When ErOF (space group #166) (-1% biaxial strain in the (0001) plane) is calculated with PBEsol, the volume per atom is 12.6 A^3/atom.